First-principles data

Q: What does r2SCAN+rVV10 give for triclinic Al3AuFe3Cs4H18 (space group No. 2)?
A: The ρ is 3.70 g/cc, the energy above the lowest-energy combination of other phases is 23 meV/atom and the E_coh per atom is 2.81 eV per atom.